OsMnTa2 in P4/mmm, No. 123 by DFT-r2SCAN -> D(E) averaged from about 0.2 eV below to about 0.2 eV above EF 0.580 states/eV per atom, Fermi-surface average of vF 3.472 10⁵ m/s, largest local spin magnetic moment μ_spin 0.000 μB
NaCl-type cadmium selenide, uniaxial strain ε = +0.75% along [001] by MS2 -> D(E) averaged from about 0.2 eV below to about 0.2 eV above EF 0.228 states/eV per atom, Fermi-surface average of vF 3.428 10⁵ m/s, strain energy Es 0.348 meV/atom, uniaxial normal stress (compression negative) 0.671 GPa
ZnRu4Ni2Hf in Amm2, No. 38 by r2SCAN+rVV10 -> D(E) averaged from about 0.2 eV below to about 0.2 eV above EF 0.868 states/eV per atom
In2CuCoNi2 in P3m1, No. 156, under biaxial strain of -3% in the (0001) plane by DFT-r2SCAN -> D(E) averaged from about 0.2 eV below to about 0.2 eV above EF 0.431 states/eV per atom, spin polarisation in the vicinity of the Fermi level -11.84 %, largest local spin magnetic moment μ_spin 1.419 μB
PbGaPt2Ca in P4/nmm, No. 129, under biaxial strain of -1.6% in the (001) plane by DFT-r2SCAN -> D(E) averaged from about 0.2 eV below to about 0.2 eV above EF 0.447 states/eV per atom, mean biaxial stress (tension positive) -1.187 GPa
VTiN2 in C2/m, No. 12, +1.5% strain along [001], no Poisson relaxation by DFT-PBEsol -> D(E) averaged from about 0.2 eV below to about 0.2 eV above EF 0.383 states/eV per atom, strain energy Es 2.941 meV/atom, uniaxial normal stress (compression negative) 7.295 GPa
h-ditungsten trinitride, uniaxial strain ε = +3.6% along [0001] by r2SCAN+D3(BJ)-ATM -> D(E) averaged from about 0.2 eV below to about 0.2 eV above EF 0.357 states/eV per atom, strain energy Es 2.775 meV/atom, uniaxial normal stress (compression negative) 1.814 GPa
ditungsten boride (W2B) in I4/mcm, No. 140, uniaxial strain ε = -0.75% along [001] by MS-PBEl -> D(E) averaged from about 0.2 eV below to about 0.2 eV above EF 0.575 states/eV per atom
Ni5Sc in P6/mmm, No. 191, sheared by +6.75% between the [1-100] and [11-20] axes by DFT-PBEsol -> D(E) averaged from about 0.2 eV below to about 0.2 eV above EF 1.062 states/eV per atom, spin polarisation in the vicinity of the Fermi level -16.60 %, largest local spin magnetic moment μ_spin 0.303 μB, strain energy Es 14.31 meV/atom, shear stress σs 5.438 GPa
ordered BaMo0.5W0.5O3 in Fm-3m, No. 225 by WC -> D(E) averaged from about 0.2 eV below to about 0.2 eV above EF 0.329 states/eV per atom, spin polarisation in the vicinity of the Fermi level 10.51 %, largest local spin magnetic moment μ_spin 0.860 μB
Ti5Al2C3 in R-3m by DFT-r2SCAN (remark: doubtful) -> D(E) averaged from about 0.2 eV below to about 0.2 eV above EF 0.293 states/eV per atom
Ni2Mg in Fd-3m, No. 227 by LDA+SOC -> D(E) averaged from about 0.2 eV below to about 0.2 eV above EF 0.945 states/eV per atom
Cu2Ni5Ti in I4/mmm, No. 139, +1.6% (001) biaxial strain, out-of-plane dimension fixed by HSE12 -> D(E) averaged from about 0.2 eV below to about 0.2 eV above EF 0.199 states/eV per atom, strain energy Es 6.596 meV/atom, mean biaxial stress (tension positive) 5.687 GPa
Bi2NiCu3Au2 in Amm2, No. 38 by DFT-HSE06 -> D(E) averaged from about 0.2 eV below to about 0.2 eV above EF 0.320 states/eV per atom
SnMoZrSe6 in P3m1, No. 156 by MGGAC -> D(E) averaged from about 0.2 eV below to about 0.2 eV above EF 0.241 states/eV per atom
SnAg3 in Fm-3m, No. 225, keeping the Pd3Sn lattice by r2SCAN-L -> D(E) averaged from about 0.2 eV below to about 0.2 eV above EF 0.206 states/eV per atom, Fermi-surface average of vF 12.83 10⁵ m/s